Calculated properties

[a dielectric-dependent hybrid with spin–orbit coupling] K0.5Na0.5NbO3/SrSnO3 heterojunction grown on NdScO3(001) (remark: this method failed a lab check: barrier for electrons): conduction band offset of the second layer with respect to the first layer = 0.760 eV